Simulation summary

Compound, Case, Method, Remark, gas-phase electronic component of the free-energy barrier at 25 °C [kJ/mol], Continuum solvation contribution to ΔG‡ at 25 °C [kJ/mol], ΔZPE‡ at 25 °C [kJ/mol], Thermal enthalpy contribution to ΔG‡ at 25 °C [kJ/mol], Entropic contribution (−TΔS‡) to the Gibbs free energy of activation at 25 °C [kJ/mol]
NH3-facilitated water attack on cluster-modeled SiO2 (Si(OSiH3)F2-OSiH3) with Si-O bond rupture in an aqueous medium, "3 additional explicit H₂O, etchant at 1 mol L⁻¹, associative reaction path", ωB97M-V/SMD//B3LYP-D4, this method missed its lab check, 70.5, -8.7, -4.8, -1.9, 3.9
aqueous-phase scission of the gallium–antimony bond in GaCl2(H2O)-SbH2 (a molecular model for GaSb) by the OH⁻ ion, "explicit solvation by 3 extra waters, 1 molar etchant, hydrolytic mechanism", ωB97M-V/SMD//B3LYP-D4, "this method missed its lab check; the metal has fewer neighbors than in many solids, so may react far more easily than its film; the metal may hold too few waters; ωB97M-V's barriers on metals are below measured ones", 244.3, -63.2, -15.1, -3.8, 8.7
the aqueous oxidation of the Ge-Si bond of Ge(OSiH3)2(SiH3)-SiH3 (a cluster model of SiGe under its native oxide) by HO2⁻, "3 further explicit waters, etchant at 1 mol/L, multistep oxidation", ωB97M-V/SMD//B3LYP-D4, this method missed its lab check; ωB97M-V's barriers for Ge and SiGe are far above those from measured etch rates, 44.7, -4.4, -3.7, -0.6, 2.1
the aqueous cleavage of the Si-O bond of Si(OH)3-OSiF3 (a cluster model of SiO2) by acid hydrolysis with H3O⁺, "3 further explicit waters, etchant at 1 mol/L, associative path", ωB97M-V/SMD//B3LYP-D4, "this method missed its lab check; probably too high, as the hydronium must stay beside the bond", 21.6, 2.8, 1.3, -1.8, 56.1
aqueous-phase scission of the silicon–oxygen bond in Si(OH)3-OSi(OH)3 (a molecular model for SiO2) by NH3, "3 additional explicit H₂O, etchant at 1 mol L⁻¹, associative reaction path", ωB97M-V/SMD//B3LYP-D4, this method missed its lab check, 17.6, -2.5, 20.5, -9.3, 73.8
NH3-assisted hydrolysis of the Si-Br bond of Si(SiH3)3-Br (cluster model of halogen-etched Si) in water, "3 additional explicit water molecules, 1 M etchant, direct pathway without adduct formation", ωB97M-V/SMD//B3LYP-D4, "this method missed its lab check; rough, as its top isn't a saddle", -60.0, 31.6, 5.4, 1.8, 50.8
the aqueous cleavage of the Si-O bond of Si(OH)2(O⁻)-OSiH3 (a cluster model of SiO2 in an alkali) by HF, "3 further explicit waters, etchant at 1 mol/L, associative path", ωB97M-V/SMD//B3LYP-D4, this method missed its lab check, 36.4, 6.0, -0.8, -0.9, 3.1
rupture of the silicon–oxygen bond of the low-k organosilicate model compound Si(CH3)(OH)2-OSiH3 by the OH⁻ anion in an aqueous medium, "3 additional explicit H₂O, etchant at 1 mol L⁻¹, associative reaction path", ωB97M-V/SMD//B3LYP-D4, this method missed its lab check, 28.6, 23.4, 2.4, -5.6, 13.7
H3PO4-mediated Ge–O cleavage of GeF3-OSiH3 in water (cluster model for the oxide of SiGe), "3 additional explicit H₂O, etchant at 1 mol L⁻¹, associative reaction path", ωB97M-V/SMD//B3LYP-D4, this method missed its lab check, 67.8, -16.2, 1.1, -1.6, 2.5
hydrolysis of the Ge–O bond in the GeO2 cluster model Ge(OH)F2-OGe(OH)3 by H2O in aqueous solution, "3 additional explicit water molecules, pure water, associative mechanism", ωB97M-V/SMD//B3LYP-D4, this method missed its lab check, 41.1, -16.8, -2.8, -0.1, 0.7
the aqueous cleavage of the Si-H bond of Si(SiH3)3-H (a cluster model of silicon) by F⁻, "3 further explicit waters, etchant at 1 mol/L, direct path with no adduct", ωB97M-V/SMD//B3LYP-D4, this method missed its lab check, 61.4, 22.2, -6.1, 1.9, 50.3
"aqueous cleavage of the Ga-O bond of Ga(OH)2(H2O)-OSn(OH)3 (a cluster model of an oxide of In, Ga, Zn or Sn, such as IGZO or ITO) by OH⁻", "explicit solvation by 3 extra waters, 1 molar etchant, hydrolytic mechanism", ωB97M-V/SMD//B3LYP-D4, "this method missed its lab check; the metal has fewer neighbors than in many solids, so may react far more easily than its film; the metal may hold too few waters; ωB97M-V's barriers on metals are below measured ones; forms with a further bridge, which can be much lower, were left out", 33.2, -9.4, -4.0, -2.1, 4.5
aqueous acid attack by H3O⁺ on cluster-modeled Al2O3 (Al(OH)F(H2O)-OAl(OH)2(H2O)) with hydrolytic Al-O bond rupture, "explicit solvation by 3 extra waters, 1 molar etchant, hydrolytic mechanism", ωB97M-V/SMD//B3LYP-D4, "this method missed its lab check; the metal has fewer neighbors than in many solids, so may react far more easily than its film; the metal may hold too few waters; ωB97M-V's barriers on metals are below measured ones; forms with a further bridge, which can be much lower, were left out", 108.9, -55.0, 0.9, -6.1, 14.2
Si–Si bond scission by aqueous HF2⁻ in Si(GeH3)2(OH)-SiH3 (SiGe cluster model), "3 additional explicit H₂O, etchant at 1 mol L⁻¹, associative reaction path", ωB97M-V/SMD//B3LYP-D4, this method missed its lab check, -86.6, 95.2, 8.3, -1.9, 59.6
the aqueous cleavage of the Si-O bond of Si(OSiH3)F2-OSiH3 (a cluster model of SiO2) by water (helped by H3PO4), "3 further explicit waters, etchant at 1 mol/L, associative path", ωB97M-V/SMD//B3LYP-D4, this method missed its lab check, -18.8, 6.4, 6.2, -3.4, 66.6
aqueous-phase reaction of F⁻ with SiH2F-SiH3 (Si cluster model) that breaks the Si-Si bond, "3 additional explicit H₂O, etchant at 1 mol L⁻¹, associative reaction path", ωB97M-V/SMD//B3LYP-D4, "this method missed its lab check; rough, as its top isn't a saddle", 93.0, -18.9, -8.4, 1.6, -4.7
aqueous-phase scission of the zirconium–oxygen bond in Zr(OH)3-OZr(OH)3 (a molecular model for ZrO2) by HBr, "3 extra explicit H2O, [preassociated etchant] = 1 M, via initial coordination of the entering group to the metal", ωB97M-V/SMD//B3LYP-D4, "this method missed its lab check; the metal has fewer neighbors than in many solids, so may react far more easily than its film; the metal may hold too few waters; ωB97M-V's barriers on metals are below measured ones; forms with a further bridge, which can be much lower, were left out", 83.1, -31.6, -0.7, -4.1, 7.2
Ge-Ge bond cleavage by F⁻ in the germanium cluster model Ge(GeH3)2F-GeH3 in water, "3 additional explicit H₂O, etchant at 1 mol L⁻¹, associative reaction path", ωB97M-V/SMD//B3LYP-D4, this method missed its lab check; ωB97M-V's barriers for Ge and SiGe are far above those from measured etch rates, 0.4, 76.0, -5.8, -3.1, 63.6
ethylenediamine-mediated hydrolysis of the Ge–Si linkage in the SiGe model compound Ge(SiH3)(OH)2-SiH3 under aqueous conditions, "3 additional explicit H₂O, etchant at 1 mol L⁻¹, associative reaction path", ωB97M-V/SMD//B3LYP-D4, this method missed its lab check; ωB97M-V's barriers for Ge and SiGe are far above those from measured etch rates, 54.2, -19.2, 6.8, 1.0, 50.9
aqueous cleavage of the Ge-H bond of GeH(GeH3)2-H (a cluster model of germanium) by water (helped by H3PO4), "3 additional explicit water molecules, 1 M etchant, direct pathway without adduct formation", ωB97M-V/SMD//B3LYP-D4, this method missed its lab check; ωB97M-V's barriers for Ge and SiGe are far above those from measured etch rates, 105.3, -4.1, -0.8, -0.2, 57.5
aqueous-phase scission of the yttrium–oxygen bond in YF2(H2O)-OY(OH)2(H2O) (a molecular model for Y2O3) by the HF2⁻ ion, "explicit solvation by 3 further H2O, 1 mol dm⁻³ etchant, mechanism in which the metal first coordinates the new ligand", ωB97M-V/SMD//B3LYP-D4, "this method missed its lab check; rough, as its top isn't a saddle; the metal has fewer neighbors than in many solids, so may react far more easily than its film; the metal may hold too few waters; ωB97M-V's barriers on metals are below measured ones; forms with a further bridge, which can be much lower, were left out", -26.3, 67.9, -0.1, -0.5, -0.8
aqueous cleavage of the Si-O bond of Si(OSi(OH)3)(OH)2-OSi(OH)3 (a cluster model of SiO2) by OH⁻, "3 additional explicit H₂O, etchant at 1 mol L⁻¹, associative reaction path", ωB97M-V/SMD//B3LYP-D4, this method missed its lab check, 17.9, 23.5, 4.8, -3.7, 8.3
aqueous cleavage of the Ge-O bond of Ge(GeH3)3-OH (a cluster model of germanium) by F⁻, "3 additional explicit H₂O, etchant at 1 mol L⁻¹, associative reaction path", ωB97M-V/SMD//B3LYP-D4, this method missed its lab check, -61.0, 77.9, -1.9, -2.5, 62.5
aqueous cleavage of the Ga-O bond of [Ga(H2O)5-OH2]³⁺ by water, "aqua ligand exchange, in pure water, 3 extra water molecules treated explicitly", ωB97M-V/SMD//B3LYP-D4, this method missed its lab check; continuum solvation is poor at so high a charge; ωB97M-V's barriers on metals are below measured ones, 86.7, -30.7, -4.7, -1.6, 2.9